bixbyite Y<sub>2</sub>O<sub>3</sub>, Mn-for-Y substitution, Y site with 6 O ligands, mean bond length 2.28 Å, net spin moment 3 μB when the charge is +1 and 4 μB when it is 0; HISS (remark: such values missed their lab check); vertical emission energy if radiative (electron capture at charge +1): 2.52 eV; vertical photoionization energy (electron release from charge 0): 5.86 eV
short-circuited Al(001)/PbZr<sub>0.5</sub>Ti<sub>0.5</sub>O<sub>3</sub>(001)/Al(001) capacitor with a tetragonal P4mm film, 16 cation planes thick, ending in (Zr,Ti)O2 below and PbO above, ordered alloy, fcc Al strained to fit the film, abrupt single-domain model, polarized away from the top interface, planes counted from the interface that the polarization points away from; r2SCAN+rVV10 (remark: not checked against measurements); out-of-plane polar cation-anion offset in cation plane 13: 0.45 Å; out-of-plane polar cation-anion offset in cation plane 14: 0.34 Å; out-of-plane polar cation-anion offset in cation plane 15: 0.41 Å; out-of-plane polar cation-anion offset in cation plane 16: 0.41 Å
amorphous mixed oxide of indium, gallium and zinc in the atomic proportions 2:1:3, O atom (bonded to 3 In and 1 Ga; 2.88 Å from the defect) at an O vacancy holding two H (charge 0; as two H on metals; the missing O was bonded to 3 In and 1 Zn; nearest metals In at 2.0 Å, In at 2.1 Å, Zn at 2.5 Å, In at 2.6 Å and Zn at 3.2 Å); LAK on r2SCAN geometries (remark: such values missed their lab check; a learned potential made the glass); quadrupole coupling C_Q of ¹⁷O: 3.26 MHz
rs-MgO (16-f.u. supercell, 8 Mg replaced with Be), 1 SQS cell, unstressed, sp. gr. P1, a<sub>pc</sub> ≤ b<sub>pc</sub> ≤ c<sub>pc</sub>, monodomain, 0 K, const. strain; DFT (LDA) (remark: the same calculation in r2SCAN+rVV10 missed its lab check; the rock-salt cell is probably only metastable; the rock-salt cell is far from its ideal form; r2SCAN+rVV10 misses the rise in permittivity seen in real (Be,Mg)O films); lowest principal static permittivity: 8.02; middle principal static permittivity: 9.04; highest principal static permittivity: 10.2
Co monomer on Cu(111) with a quarter of the first-layer atoms replaced by Ta; r2SCAN+rVV10 (remark: not checked against measurements; the adatom is metastable, as it's lower once it enters or rearranges the surface; it may sink or react before it hops; functionals disagree on its spin; the added element's arrangement is assumed); hopping diffusion barrier in the easiest direction: 0.145 eV; barrier for exchange with a surface atom: 0.333 eV
CH<sub>3</sub>CH<sub>2</sub>I* → CH<sub>2</sub>CH<sub>2</sub>I* + H* on Ru(0001) precovered with 1.3 hfac nm⁻², 1.59 nm² cell, hfac: hexafluoroacetylacetonate; harmonic transition-state theory on optB88-vdW//rev-vdW-DF2 (remark: the same calculation in rev-vdW-DF2 missed its lab check on clean surfaces' barriers; may be too fast, as any rise to the separated fragments isn't counted; a reactant or product has no intact minimum; further bonds break past the saddle); log10 of the forward rate constant in s⁻¹ (200 °C): 11.4; log10 of the forward rate constant in s⁻¹ (300 °C): 11.7; log10 of the forward rate constant in s⁻¹ (400 °C): 11.9
cubic GaAs in #216, substitutional Si on the As site at a perfect screw dislocation, Burgers vector 1/2⟨110⟩, line along ⟨110⟩, core structure: glide set, reconstructed with a double period, one defect per 16.0 Å of line; DFT-r2SCAN (remark: this method missed its lab check in Si); binding energy to the dislocation (positive if they attract, Fermi level 0.14 eV above the valence band): 0.63 eV; binding energy to the dislocation (positive if they attract, Fermi level 0.79 eV above the valence band): 0.50 eV
lone Hf atom on a substrate-free pristine 1T-PtS<sub>2</sub> single layer; r2SCAN+rVV10 (remark: this method missed its lab check; at its deepest site the atom has taken the place of one Pt, which it pushed off); binding energy (at its deepest site, against the free atom, positive if bound): 8.40 eV; energy relative to bulk Hf (at its deepest site): -1.72 eV
hydroxylated hexagonal La<sub>2</sub>O<sub>3</sub>(0001) with a surface OH concentration of 10.0 × 10¹⁴ cm⁻², N atom (in C7H11NZr; bonded to 2 C and Zr; accepting an H bond from O) of the adsorbed product of the step O-H* + O-Zr(C5H5)(NMe2)2* → (O)2Zr(C5H5)(NMe2)* + HNMe2 (earlier: ZrCp(NMe2)3 binds at O-H and loses NMe2 as HNMe2), at a coverage of 0.83/nm²; r2SCAN+rVV10 (remark: one of several forms of this termination; the surface is metastable, as it has a lower form; the product may have lower forms); bond length N-C: 1.45 Å; bond length N-Zr: 2.26 Å; hydrogen-bond length from H to its acceptor (accepted from O): 1.89 Å; height above the adsorbate-free surface's top heavy atom: 1.5 Å
(OH + H)/AlN(10-10) (1 OH per top Al site, 1 H per top N site), etch step *Al + *NH + HF(g) + HF(g) → *Al-F + *NH-H + HF(g) (HF splitting its H-F bond over Al and NH, with a second HF as the proton's relay), 0.93 nm² supercell; HSE06-D3(BJ)//r2SCAN+rVV10 (remark: not checked against measurements; a higher saddle may lie on the way; other bonds change too; the saddle covers only a later part of the step; the surface is metastable, as it has a lower form); activation barrier (from the adsorbed state): 0.85 eV; transition-state energy (relative to the separated reactants): -0.61 eV; overall barrier (largest rise from any state to a later one, desorption included): 1.50 eV
α-cristobalite SiO2(101) with 4.9 single silanols per nm², reaction O-H* + SnMe4 → O-SnMe3* + CH4 (first ligand exchange), 1.63 nm² cell; transition-state theory on rev-vdW-DF2//r2SCAN+rVV10 (remark: r2SCAN+rVV10 missed its lab check on barriers); log10 of the rate constant of crossing the barrier in s⁻¹ (from the adsorbed state, 100 °C): -1.0; log10 of the rate constant of crossing the barrier in s⁻¹ (from the adsorbed state, 200 °C): 1.6; log10 of the rate constant of crossing the barrier in s⁻¹ (from the adsorbed state, 300 °C): 3.4; log10 of the rate constant of crossing the barrier in s⁻¹ (from the adsorbed state, 400 °C): 4.6
hexagonal ZnS in #186, B4 structure, tensile axis ∥ [0001], uniaxial stress state; DFT-r2SCAN; strain energy (at 1% tensile strain): 0.9 meV/atom; strain energy (at 2.5% tensile strain): 5.3 meV/atom; strain energy (at 5% tensile strain): 20.1 meV/atom; strain energy (at 7.5% tensile strain): 43.5 meV/atom; strain energy (at 10% tensile strain): 74.3 meV/atom; strain energy (at 12.5% tensile strain): 110.7 meV/atom
amorphous In-Ga oxide (In:Ga = 3:1), Ga atom (bonded to 4 O; 2.34 Å from the defect) at interstitial H (charge -1; as a hydroxyl; nearest metals Ga at 2.3 Å, In at 2.6 Å, In at 2.8 Å, Ga at 3.0 Å and In at 3.3 Å); LAK on r2SCAN geometries (remark: such values missed their lab check; a learned potential made the glass; the structure isn't a minimum in HSE06; it may ionize in a larger cell; metals trap two of the electrons, and in HSE06 such forms are almost never as stable as charge +1; includes a lasting rearrangement of the glass); quadrupole coupling C_Q of ⁷¹Ga: -13.2 MHz
gaseous Bi(OtBu), name: (tert-butoxo)bismuth; binary-encounter-Bethe (BEB) theory on G0W0 levels//ωB97X-D3(BJ) (remark: not checked against measurements); electron energy at the peak of the ionization cross section: 68 eV
Si–Si scission by aqueous N(CH<sub>3</sub>)<sub>4</sub>⁺/OH⁻ in SiHF<sub>2</sub>-SiH<sub>3</sub> (Si cluster model), explicit solvation by 3 extra waters, 1 molar etchant in preassociated form, associative channel; ωB97M-V/SMD//B3LYP-D4 (remark: this method missed its lab check; the change with temperature is unreliable); Gibbs energy barrier at 80 °C (largest rise from the reactants or any minimum reached first): 50.5 kJ/mol; log10 of the Eyring rate per bond in s⁻¹ (80 °C, 1 mol/L of preassociated etchant): 5.4
corundum (Al<sub>2</sub>O<sub>3</sub>), interstitial H next to a Zn-for-Al substitution, total magnetization (μB): 1 for q = +1, 0 for q = 0; HISS (remark: such values missed their lab check); vertical emission energy if radiative (electron capture at charge +1): 6.68 eV; vertical photoionization energy (hole release from charge +1): 2.76 eV
orthorhombic TiSi in #62, Nb-for-Si substitution; RPBE on r2SCAN geometries (remark: not checked against measurements); solution energy (against bulk Nb and bulk Si): 3.11 eV
amorphous gallium zinc oxide with an atomic Ga:Zn ratio of 2:1, Ga atom (neighbours O at 1.84, 1.85 and 1.88 Å; H at 1.54 Å; nearest metal Zn at 3.11 Å; 1.54 Å from the defect) at interstitial H (charge -1; as H on metal; nearest metals Ga at 1.5 Å, Ga at 2.6 Å, Ga at 2.8 Å, Ga at 3.1 Å and Zn at 3.1 Å); r2SCAN ΔSCF (remark: not checked against measurements; a learned potential made the glass; usually not the lowest form at this charge; includes a lasting rearrangement of the glass; without the cell's charged background, about 0.2 eV higher per unit of positive charge); core-level Ga 2p binding-energy shift (relative to its element's mean in the defect-free film): -0.34 eV
Pca2₁ Hf<sub>0.75</sub>Zr<sub>0.25</sub>O<sub>2</sub> with 3.12% Ba on cation sites, compensated by vacancies on 1.56% of O sites, zero stress, single Hf<sub>23</sub>Zr<sub>8</sub>BaO<sub>63</sub> SQS, homogeneous polarization switching via Pbcm, O ions crossing the cation planes; DFT (LDA) (remark: the same calculation in r2SCAN+rVV10 missed its lab check; real films switch at far lower fields); intrinsic coercive field from the path's steepest slope (forward): 19.6 MV/cm; intrinsic coercive field from the path's steepest slope (backward): 18.3 MV/cm
m-HfO<sub>2</sub>, Y-for-Hf substitution next to a Sn-for-Hf substitution, defect charge of -1; DFT-r2SCAN (remark: such values missed their lab check); initial-state O 1s binding-energy shift from the perfect crystal (one atom 0.8 Å from the defect's centre): -0.37 eV; initial-state O 1s binding-energy shift from the perfect crystal (one atom 2.3 Å from the defect's centre): -0.11 eV; initial-state O 1s binding-energy shift from the perfect crystal (one atom 2.4 Å from the defect's centre): -0.03 eV; initial-state O 1s binding-energy shift from the perfect crystal (one atom 2.5 Å from the defect's centre): -0.40 eV; initial-state O 1s binding-energy shift from the perfect crystal (one atom 3.0 Å from the defect's centre, the lower in value of 2 sorts there): -0.60 eV; initial-state O 1s binding-energy shift from the perfect crystal (one atom 3.0 Å from the defect's centre, the higher in value of 2 sorts there): -0.32 eV
bare Ir(111), Cl atom (bonded to Ir of the surface; one of 4 alike) of intact adsorbed SnCl4, coverage 0.98 per nm²; r2SCAN ΔSCF on r2SCAN+rVV10 geometries (remark: not checked against measurements; partly dissociated, with a bond stretched by over 18%; at best metastable, as a reacted form is lower); core-level Cl 2p3/2 binding-energy shift (relative to Cl bonded to Sn in gaseous SnCl4, after adding the adsorbate-free surface's work function): -3.25 eV; initial-state part of the Cl 2p3/2 shift (relative to Cl bonded to Sn in gaseous SnCl4, after adding the adsorbate-free surface's work function): -0.32 eV; final-state (screening) part of the Cl 2p3/2 shift (relative to Cl bonded to Sn in gaseous SnCl4, after adding the adsorbate-free surface's work function): -2.93 eV
Ruddlesden-Popper Sr5Ti4O13 with 2 La for Sr and 2 Na for Sr in 2 formula units, lowest arrangement found, stress-free, space group P1, the ideal Ruddlesden-Popper cell's axes a ≤ b; DFT (LDA) (remark: not checked against measurements; the cell is polar, so this may be a frozen ferroelectric's response; includes local shifts around the defects); ionic polarization from formal charges: 1.2 μC/cm²
hexafluoroacetylacetone (enol) adsorbed on Ge(100)-(2×1), with one OH and one H on each dimer, and every OH on the same side of the row, non-dissociative adsorption, θ = 0.78 nm⁻²; r2SCAN+rVV10 (remark: at best metastable, as a reacted form is lower in r2SCAN+rVV10); deformation energy of the surface: 0.06 eV; deformation energy of the adsorbate: 0.02 eV; interaction energy of the deformed adsorbate and surface: -0.78 eV; nonlocal dispersion term of the adsorption energy: -0.33 eV
O vacancy with 2 N in place of 2 O beside it near the interface of Al2O3 on Al0.25Ga0.75N(0001), 0.8 Å into amorphous Al<sub>2</sub>O<sub>3</sub> from interface 1 (Ga face, (0001), of Al<sub>0.25</sub>Ga<sub>0.75</sub>N); DFT-HSE06 (remark: one site in one model); net spin moment (charge state -2): 0.00 μB
AlAs (space group F-43m) doped with Cd to 1.4×10²¹ cm⁻³ (6.25% substitution of Al), neutral dopants in a periodic supercell, undoped r2SCAN lattice parameters, without SOC; LAK on r2SCAN geometries (remark: the same calculation in HSE06 missed its lab check); calculated change in the band gap (undoped host with as many holes in jellium): 0.042 eV; optical effective mass (undoped host with as many holes in jellium): 0.598 m_e; unscreened plasma energy (undoped host with as many holes in jellium): 1.77 eV
bare CoSi2(111), ending in a Si-Co-Si trilayer, ordered monolayer of the carboxylic acid C9H18O2 (R-COOH → RCOO* + ½ H2, R = octyl); optB88-vdW on rev-vdW-DF2 geometries (remark: this kind of calculation missed its lab check; at one density or more, includes a rearrangement of the surface); packing density with the lowest energy per molecule (out of 3.28, 4.1 and 5.47): 4.10 molecules/nm²
BN in F-43m, C on N's site next to Si on B's site, in its lowest form at each charge; DFT-HSE06 (remark: not checked against measurements); lowest principal value of the elastic dipole (positive if it expands the crystal) (charge +1, Fermi level at the valence band top): 16.0 eV; middle principal value of the elastic dipole (positive if it expands the crystal) (charge +1, Fermi level at the valence band top): 23.5 eV; highest principal value of the elastic dipole (positive if it expands the crystal) (charge +1, Fermi level at the valence band top): 23.5 eV
hexagonal NbSi<sub>2</sub> in #180, Mg diffusing by the vacancy mechanism, Si-substitutional, in a pair with V_Si, rich limits at Δμ<sub>i</sub> = 0 or zero vacancy formation energy, whichever is reached first, without other compounds; DFT-r2SCAN (remark: this method missed its lab check; diffusion in real samples may be far faster); activation energy of diffusion with equilibrium vacancies (Nb-rich): 2.45 eV; activation energy of diffusion with equilibrium vacancies (Si-rich): 3.25 eV
interstitial O in amorphous Ga-Zn-O with an Ga/Zn atomic ratio of 1/5; HSE06 (relaxed in HSE06) (remark: a learned potential made the glass; not checked against measurements; it may sooner change its charge at most sites; a lower hop is often missed); standard deviation over sites of the lowest single-hop barrier (charge 0, the O-O bond passes to another pair of O): 0.31 eV
substitutionally doped 2H-MoS<sub>2</sub> (P63/mmc, Zr on Mo, site fraction 12.5%, N_Zr = 2.3×10²¹ cm⁻³), bulk layered structure, periodically repeated neutral impurities, r2SCAN+rVV10 lattice of the pure host, spin-orbit coupling not included; HSE06 on r2SCAN+rVV10 geometries (remark: not checked against measurements; its carriers are neither clearly free nor bound); energy of the conduction valley at K relative to the band edge (undoped host): 0.002 eV
HfZrO4 in Pc, Mg on Hf's site next to Ta on Hf's site, polar orthorhombic phase, Hf and Zr in alternate (001) planes, charge -2, spin 1/2, about C1 symmetry, nucleus: Mg with 6 O at 2.07 to 2.30 Å, part of the defect, 3.59 Å from the atom with the most spin; DD-PBE0 on HSE06 geometries (remark: the isotropic part lacks core polarization); isotropic ²⁵Mg hyperfine coupling a: 0.01 MHz; axial ²⁵Mg hyperfine coupling b (A∥ = a + 2b): -0.09 MHz
adsorbed HCOOH splitting into adsorbed HCO and OH on Rh(111) predosed with 1.9 (Cp) per nm², 1.57 nm² surface supercell; RPBE//rev-vdW-DF2 (remark: any barrier to entering the layer is left out); energy of the transition state relative to the gas-phase reactant: 0.86 eV